Computed values

Compound  Space group  System  Method  Theoretical energy band gap [eV]
Cs3Au3Sb2  R-3m  -  HSE06 with spin-orbit coupling  1.71
Li₂ZnB₂O₅  No. 4  -  an optimally tuned hybrid with spin-orbit coupling  8.16
GeSi₂O₆  No. 122  start: r²SCAN  GW (G0W0 from r2SCAN)  9.08
LaInS₂  No. 166  -  r2SCAN+rVV10  1.65
FrAlHBr₃  No. 14  -  HSE06+D3  6.07
NaSnTeI  No. 123  -  HSE06  0.58
KTiVO₅  No. 31  -  r2SCAN+rVV10  2.67
SrAgP  No. 189  -  HSE06  0.00
Fe₂RuAl₆  No. 21  -  HSE06  0.00
CsAlSiS4  I-4  -  HSE06  4.71
delafossite CuInO₂  No. 166  -  HSE06  1.69
Ag₂VO₂(PO₄)  No. 12  -  HSE06  3.27